{"compound": "γ-copper(II) molybdate", "system": "Cr on the Cu site (Cr_Cu) (site 2 of 3), 1 in 6", "method": "r2SCAN+rVV10", "remark": "doubtful: it includes the strain energy of another functional's geometry", "ΔE_sub [eV]": -3.95}
{"compound": "LaScZn2", "space_group": "P4/mmm", "system": "Y on the La site (Y_La), 1 in 8", "method": "HSE06 hybrid DFT", "remark": "doubtful: it includes the strain energy of another functional's geometry", "ΔE_sub [eV]": -0.09}
{"compound": "YRh3Cu2", "space_group": "P6/mmm", "system": "La on the Y site (La_Y), 1 in 6", "method": "GGA-PBEsol", "ΔE_sub [eV]": -0.10}
{"compound": "Mg5Zn2In", "space_group": "Fmmm", "system": "Cd on the In site (Cd_In), 1 in 4", "method": "r2SCAN meta-GGA", "ΔE_sub [eV]": 0.12}
{"compound": "Nb2AlC MAX phase", "space_group": "P63/mmc", "system": "Ge on the C site (Ge_C), 1 in 8", "method": "MACE-MPA-0 (machine-learned potential)", "ΔE_sub [eV]": 3.65}
{"compound": "CaCu3Ir4O12", "space_group": "Im-3", "system": "Au on the Cu site (Au_Cu), 1 in 6", "method": "r2SCAN+rVV10", "remark": "doubtful: it includes the strain energy of another functional's geometry", "ΔE_sub [eV]": 1.65}
{"compound": "tetragonal Mo5Si3", "space_group": "I4/mcm", "system": "Al substituting for Si (next to 8 Mo and 2 Si), 1 in 18", "method": "HSE06 hybrid DFT", "remark": "doubtful: it includes the strain energy of another functional's geometry", "ΔE_sub [eV]": 0.61}
{"compound": "Ga4AlP3As2", "space_group": "R3m", "system": "In substituting for Ga (site 1 of 4), 1 in 16", "method": "SCAN+rVV10", "remark": "doubtful: it includes the strain energy of another functional's geometry", "ΔE_sub [eV]": 0.52}
{"compound": "BaPd4BiP2", "space_group": "P4/mmm", "system": "Sb on the Bi site (Sb_Bi), 1 in 4", "method": "r2SCAN meta-GGA", "ΔE_sub [eV]": -0.44}
{"compound": "chromyl fluoride", "space_group": "P21/c", "system": "vanadium on the Cr site, 1 in 8", "method": "optB88-vdW", "remark": "doubtful: it includes the strain energy of another functional's geometry", "ΔE_sub [eV]": -0.48}
{"compound": "Ti2SbS", "space_group": "R3m", "system": "Ge on the Sb site (Ge_Sb), 1 in 16", "method": "HSE06 hybrid DFT", "ΔE_sub [eV]": -0.02}
{"compound": "BaPtSi3", "space_group": "I4mm", "system": "Au on the Pt site (Au_Pt), 1 in 5", "method": "GGA-PBEsol", "ΔE_sub [eV]": 1.12}